{"formula": "the gas-phase reaction BeMe2 → BeMe + Me", "xc": "PBE0-D3(BJ)", "Be-C distance to the leaving ligand in the reactant [Å]": 1.680, "total Wiberg-Mayer bond order to the leaving ligand": 0.52, "relaxed force constant of the bond that breaks [N/m]": 266, "Bader charge on the leaving ligand in the reactant [e]": -0.85, "electronic dissociation energy to unrelaxed fragments [kJ/mol]": 431}